Formula	Symmetry	Theory	Remark	Bulk modulus [GPa]
AlIn2AuO6	P-1	GGA-PBEsol	-	173
NaTlSeTe	I212121	SevenNet-0 (machine-learned potential)	doubtful: it relaxed to a cell whose proportions differ from the given one's by over 8%	19